First-principles data

Si7C (space group Cm), B substituting for C (site 2 of 2), 1 in 4 by GFN1-xTB (tight binding) → density of states within about 0.4 eV of the Fermi level 0.162 states/eV per atom
monoclinic Sr3Au2Rh2Ge4 (space group C2/m), substitutional Ir impurity at the Rh site, 1/6 substitution by r²SCAN+SOC → density of states within about 0.4 eV of the Fermi level 0.416 states/eV per atom
L12 ScIr3 (space group Pm-3m), Nb substituting for Sc, 1 in 8 by hybrid DFT (HSE06) → density of states within about 0.4 eV of the Fermi level 0.700 states/eV per atom
tetragonal SrIr2Si2 (space group I4/mmm) by r²SCAN+SOC → density of states within about 0.4 eV of the Fermi level 0.265 states/eV per atom
trigonal HfZrN (space group P3m1), substitutional F impurity at the N site, 1/9 substitution by hybrid DFT (HSE06) → density of states within about 0.4 eV of the Fermi level 0.471 states/eV per atom
orthorhombic Ag2CuAl2 (space group Imm2) by r²SCAN+SOC → density of states within about 0.4 eV of the Fermi level 0.293 states/eV per atom
tetragonal BaGa3Al4 (space group P4/mmm), neutral H at an interstitial site, simulation box of 32 atoms by r²SCAN+SOC → density of states within about 0.4 eV of the Fermi level 0.217 states/eV per atom
triclinic Pd8Al7Ir (space group P1), dopants on mutually distant sites by SCAN+rVV10 (remark: doubtful: the average over energy may be far from the value at the Fermi level itself, and can even change the other way) → density of states within about 0.4 eV of the Fermi level 0.384 states/eV per atom
Ni3Sn-type Ni3In, substitutional Pd impurity at the In site, 1/6 substitution by WC → density of states within about 0.4 eV of the Fermi level 1.253 states/eV per atom, spin polarisation near the Fermi level -30.33 %, net spin moment of the cell 4.885 μB, largest spin moment on one atom 0.303 μB
Cu14ZnIn (space group P4/mmm), neutral Cu vacancy (site 1 of 5), 32-atom cell by DFT-PBEsol → density of states within about 0.4 eV of the Fermi level 0.308 states/eV per atom
tetragonal Fe4CoNi3 (space group I4/mmm) by DFT-PBEsol → density of states within about 0.4 eV of the Fermi level 1.063 states/eV per atom, spin polarisation near the Fermi level -15.82 %, largest spin moment on one atom 2.528 μB
orthorhombic W4NbMoGe4Si8 (space group Amm2) by DFT-PBEsol → density of states within about 0.4 eV of the Fermi level 0.238 states/eV per atom, energy of mixing from W2MoGe2Si4 and W2NbGe2Si4 in the Fmm2 structure 1.120 meV/atom
monoclinic In6N2AsPSb2 (space group Cm) by HSEsol → density of states within about 0.4 eV of the Fermi level 0.131 states/eV per atom, energy of mixing from In3NAsSb and In3NPSb in the P3m1 structure 0.374 meV/atom
Ag2CuSbSe4 (space group I-42m), Mg substituting for Ag, 1 in 8 by hybrid DFT (HSE06) → density of states within about 0.4 eV of the Fermi level 0.171 states/eV per atom
triclinic Sr3PtSn3 (space group P-1), substitutional Al impurity at the Sn site (next to 1 Pt and 1 Sn), 1/12 substitution by r²SCAN+D3(BJ)-ATM → density of states within about 0.4 eV of the Fermi level 0.429 states/eV per atom
trigonal Ca3CuIn3Si2 (space group P31m), neutral Si vacancy, simulation box of 27 atoms by hybrid DFT (HSE06) → density of states within about 0.4 eV of the Fermi level 0.233 states/eV per atom
rhombohedral perovskite LaCuO3, substitutional Ga impurity at the Cu site, 1/8 substitution by hybrid DFT (HSE06) (remark: doubtful: the cells may differ in a second way, such as a distortion that only some of them made, so their differences needn't come from the stated change) → density of states within about 0.4 eV of the Fermi level 0.117 states/eV per atom
Pd7Cu (space group Fm-3m) by HSE03 → density of states within about 0.4 eV of the Fermi level 1.034 states/eV per atom
ZrRh2Cu (space group Fm-3m) by WC → density of states within about 0.4 eV of the Fermi level 0.734 states/eV per atom
Ca8As5Se (space group I-4), Si substituting for As (site 1 of 2), 1 in 10 by DFT (r2SCAN) → density of states within about 0.4 eV of the Fermi level 0.366 states/eV per atom
triclinic NiCu6 (space group P-1) by DFT-PBEsol → density of states within about 0.4 eV of the Fermi level 0.480 states/eV per atom
orthorhombic Sr4Mg3 (space group Cmmm), substitutional Li impurity at the Mg site, 1/12 substitution by vdW-DF-C09 → density of states within about 0.4 eV of the Fermi level 1.004 states/eV per atom
tetragonal Sr2AuAl7 (space group P4mm) by DFT-PBEsol → density of states within about 0.4 eV of the Fermi level 0.301 states/eV per atom
Rh3Pt5 (space group C2) by TM → density of states within about 0.4 eV of the Fermi level 1.583 states/eV per atom
rhombohedral Al4Zr2C5 (space group R-3m), substitutional Au impurity at the Al site (site 1 of 2), 1/12 substitution by hybrid DFT (HSE06) → density of states within about 0.4 eV of the Fermi level 0.175 states/eV per atom
tetragonal MgV2O4 (space group I41/amd), substitutional Bi impurity at the vanadium site, 1/8 substitution by DFT (r2SCAN) → density of states within about 0.4 eV of the Fermi level 0.176 states/eV per atom, spin polarisation near the Fermi level 19.07 %, net spin moment of the cell 2 μB, largest spin moment on one atom 1.588 μB
trigonal Sn2S3Te (space group P3m1) by DFT (r2SCAN) → density of states within about 0.4 eV of the Fermi level 0.200 states/eV per atom
tetragonal CoPtZn2 (space group P4/mmm), substitutional Al impurity at the Zn site, 1/16 substitution by r²SCAN+rVV10 → density of states within about 0.4 eV of the Fermi level 0.289 states/eV per atom, spin polarisation near the Fermi level -10.71 %, net spin moment of the cell 11.69 μB, largest spin moment on one atom 1.670 μB
Y8PTe4Se3 (space group R-3m), neutral He interstitial, 32-atom cell by optPBE-vdW → density of states within about 0.4 eV of the Fermi level 0.426 states/eV per atom
trigonal Pd2Au3In3 (space group P31m), substitutional Ag impurity at the Au site, 1/9 substitution by DFT-PBEsol → density of states within about 0.4 eV of the Fermi level 0.236 states/eV per atom
tetragonal Y2Co4Si3P (space group P4mm), neutral Si vacancy (site 3 of 3), simulation box of 40 atoms by DFT (r2SCAN) → density of states within about 0.4 eV of the Fermi level 0.531 states/eV per atom, net spin moment of the cell 4.931 μB, largest spin moment on one atom 0.670 μB
orthorhombic Co5RuGe2Si (space group Amm2) by optB88-vdW → density of states within about 0.4 eV of the Fermi level 1.229 states/eV per atom, spin polarisation near the Fermi level -55.78 %, largest spin moment on one atom 1.145 μB